Calculations on the Sb_Si defect (next to 2 Ge, 1 Ir and 5 Ni) in monoclinic IrNi₃GeSi₃ (space group Pm, monoclinic) (dopant: Sb, 16.7%) with r2SCAN+rVV10 yield a DOS within ~0.4 eV of E_F of 0.298 states/eV per atom.